[PET-MAD] TiFeNi4Al2 [P4/mmm], (112) surface: machine learning force field (MLFF) energy of nondissociative NH3 adsorption at MLFF-relaxed geometries = -1.25 eV
[PET-MAD] Y-Ni-In compound YNi4In [F-43m], (100) surface plane: machine learning force field (MLFF) energy of nondissociative NH3 adsorption at MLFF-relaxed geometries = -1.08 eV
[PET-MAD] Ba4GeO [Cmcm], (100) surface plane: machine learning force field (MLFF) energy of nondissociative NH3 adsorption at MLFF-relaxed geometries = -0.57 eV
[PET-MAD] CaSn3 [R-3m], (10-17) surface: machine learning force field (MLFF) energy of nondissociative NH3 adsorption at MLFF-relaxed geometries = -0.91 eV
[PET-MAD] TbZr2Te4 (terbium zirconium telluride) [C2/m], (001) surface plane: machine learning force field (MLFF) energy of nondissociative NH3 adsorption at MLFF-relaxed geometries = -1.31 eV
[PET-MAD] BaTaN2 (barium tantalum nitride) [P4/nmm], (001) surface plane: machine learning force field (MLFF) energy of nondissociative NH3 adsorption at MLFF-relaxed geometries = -0.70 eV